Q: What does r2SCAN meta-GGA give for Hf2ZrVMn2Si4 [Cm]?
A: The heat of formation is -0.57 eV atom⁻¹.

Q: What does DFT (PBEsol) give for orthorhombic ordered Hf₀.₅Ti₀.₅S₂ [Imma]?
A: The B_0 is 48 GPa.

Q: What does HSE06 hybrid DFT give for the Bi_Pd defect (site 2 of 2) in TiAl3-type Pd₃In (1/24 substitution)?
A: The mean density of states in a window of roughly ±0.4 eV centred on E_F is 0.289 states/eV per atom.

Q: What does HSE06 hybrid DFT give for the (112̄0) surface plane of trigonal AuAgCuIn [P3m1] (slab thickness = 4.5 Å)?
A: The WF is 4.56 eV.

Task: estimate the r2SCAN+rVV10 result for the P_Te defect (3-fold site) in rhombohedral GeBi₂Te₄ [R3̄m] (1/16 substitution).
Answer: lattice parameter along the a axis 4.288 Å, unit cell dimension c 41.62 Å, average distance from the dopant site to its 3 nearest neighbors 2.720 Å and volumetric strain based on volume per atom -2.982 %

Task: estimate the DFT (PBEsol) result for the H_O defect (site 1 of 2) in Rh2O3(II)-type aluminum(III) oxide (1/24 substitution).
Answer: net μ_spin per cell 1 μ_B and maximum local spin moment 0.066 μ_B

Task: estimate the DFT (PBEsol) result for the (112̄0) surface plane of hexagonal Ti₄AlGeN₂ [P6̄m2] (slab thickness = 6.0 Å).
Answer: surface energy σ 2.31 J/m2

Q: What does MACE-MPA-0 (machine-learned potential) give for Ag2In5Sn [Cm]?
A: The mean atomic volume is 24.6 Å³/atom.

Q: What does DFT (PBEsol) give for the (001) surface plane of wolframite-type nickel(II) molybdate (slab thickness = 7.3 Å) (remark: not the ground state)?
A: The average nearest-neighbor distance is 1.834 Å, the film thickness (nucleus to nucleus) is 6.507 Å and the shortest interatomic distance is 1.753 Å.

Q: What does HSE06 hybrid DFT give for Bi substituting for Rh in VRh3 [Pm-3m] (1 in 24) (remark: doubtful: the average over energy may be far from the value at the Fermi level itself, and can even change the other way)?
A: The mean density of states in a window of roughly ±0.4 eV centred on E_F is 0.453 states/eV per atom.

Task: estimate the r2SCAN+rVV10 result for the neutral Ni_Si defect (site 7 of 8) in monoclinic Ti₆PtNiSi₈ [Pm] (periodic cell with 32 atoms).
Answer: mean density of states in a window of roughly ±0.4 eV centred on E_F 0.563 states/eV per atom

Task: estimate the r2SCAN meta-GGA result for the (11-20) surface of PdPt2NiGe2 [P3m1] (4.0 Å film).
Answer: mean density of states in a window of roughly ±0.2 eV centred on E_F 0.559 states/eV per atom